First-principles data

- WC-type ZrS (space group P-6m2), +1% biaxial strain in the (10-10) plane: GFN1-xTB (tight binding) (remark: without LO-TO splitting) top optical phonon 204 cm-1
- ordered GaP0.5Sb0.5 (space group Pmn21, #31): r2SCAN (remark: without LO-TO splitting) top optical phonon 353 cm-1